DFT results

formula; symmetry; case; theory; strain perpendicular to the (0001) plane [%]
TaNbC; P3m1; -0.75% equibiaxial strain in (0001); PBEsol; 0.436
InAlAsSb; R3m; -3.6% biaxial strain in the (0001) plane; PBE; 1.988